Calculated properties

rhombohedral CoNiSi4 in No. 166 (-1% biaxial strain in the (10-10) plane) was studied in SevenNet-l3i5 (machine-learned potential), where its atomic volume equals 13 Å3/atom. Within PET-OMat-S (machine-learned potential), half-Heusler ZrPtGe in No. 216 (on the lattice of TiPtGe) is found to have a lowest zone-center optical phonon frequency (negative if imaginary) of 204.8 cm⁻¹.